Computed values

Crystal; Functional; Remark; Reaction enthalpy at 298 K [kJ/mol]; Gibbs energy of reaction at 100 °C and 1 bar [kJ/mol]; Gibbs energy of reaction at 200 °C and 1 bar [kJ/mol]; Gibbs energy of reaction at 300 °C and 1 bar [kJ/mol]; Gibbs energy of reaction at 400 °C and 1 bar [kJ/mol]
the gas-phase oxidative addition PtCl2(CO) + H2S → PtH(SH)Cl2(CO); ωB97M-V//ωB97X-D3(BJ); "this method missed its lab check on transition metals' reaction enthalpies; a species has a lower, rearranged form"; -21.5; 33.5; 48.0; 62.3; 76.3